Computed values

Task: estimate the LDA on r2SCAN+rVV10 geometries result for a freestanding AlN thin film with (10-10) orientation and 3 cation layers derived from the wurtzite structure (P63mc) (bare surfaces) (remark: not checked against measurements; it may have no barrier to the lower form; only metastable).
Answer: surface energy γ (mean of both faces) 2.4 J/m², relative energy (bulk P63mc wurtzite taken as zero) 782.7 meV per cation and absolute difference in E_vac between the top and bottom surfaces 0.01 eV

Task: estimate the r2SCAN on HSE06 geometries result for a C substitutional on O (C_O) in low quartz (SiO2) (charge 0, spin 1, about C1 symmetry, nucleus: O with 2 Si at 1.61 to 1.62 Å, 2.73 Å from the atom with the most spin).
Answer: ¹⁷O C_Q -4.84 MHz and spin density integrated over the atom's Voronoi cell 0.036 electrons